{"compound": "cubic carborundum", "space_group": "#216", "system": "Fe_Si substitutional defect at a 90° Shockley partial with Si core, Burgers vector 1/6⟨112⟩, line along ⟨110⟩, glide plane (111), core structure: glide set, with the double-period reconstruction, one defect per 12.3 Å of line", "method": "r2SCAN meta-GGA", "remark": "not checked against measurements", "charge transition level ε(+1/0) at the dislocation core, relative to the bulk VBM [eV]": 0.83, "charge transition level ε(0/-1) at the dislocation core, relative to the bulk VBM [eV]": 1.59, "bulk defect level (+1/0) above Ev [eV]": 0.65, "bulk defect level (0/-1) above Ev [eV]": 0.93}